First-principles data

Task: estimate the r2SCAN+SOC result for ScPTe [P4/nmm].
Answer: atomic volume 23.1 Å³/atom

Task: estimate the Stillinger-Weber (force field) result for CdHg₄Se₅ [No. 82].
Answer: atomic volume 28.1 Å³/atom

Q: What does r²SCAN give for KBiF₆ [No. 148] (remark: without LO-TO splitting)?
A: The highest-frequency Γ mode without LO–TO splitting is 550 cm^-1.

Q: What does rVV10 give for C9H7P3 [P-1] (+1% biaxial strain in the (001) plane)?
A: The computed electronic band gap is 1.07 eV.

Task: estimate the GGA-PBEsol result for NpNi₂Si₂ [No. 139] ((110) biaxial strain, ε = +2.25%) (remark: doubtful: the result may have an error that comes from the set-up or the analysis).
Answer: maximum local spin moment 3.261 Bohr magnetons

Q: What does WC give for CaC₂ [No. 139]?
A: The mh* (harmonic average over directions) is 2.593 m_0.

Task: estimate the OFR2 result for CrFe₃Se₄ [No. 215] (remark: doubtful).
Answer: density of states N(E) averaged over approximately EF ± 0.2 eV 0.937 states/eV per atom, spin polarisation in the vicinity of the Fermi level -95.39 % and maximum local spin moment 3.045 Bohr magnetons

Task: estimate the SG4 result for Al₇P₄Sb₃ [No. 146] ((112̄0) biaxial strain, ε = -1%) (remark: doubtful).
Answer: average electron effective mass 0.30 m_0

Q: What does vdW-DF give for CoPt₁₂Pd₃ [No. 123]?
A: The magnetization M is 0.25 μB/atom.

Q: What does vdW-DF2 give for LiMoPO [No. 51]?
A: The density of states N(E) averaged over approximately EF ± 0.2 eV is 0.651 states/eV per atom.

Q: What does PET-OMAD-S (machine-learned potential) give for AgCu₂Al [No. 6]?
A: The enthalpy of formation is -0.03 eV per atom.

Task: estimate the GLLB-SC result for AlB₂N₃ [No. 8] (at 4.5 GPa).
Answer: average electron effective mass 0.92 m_0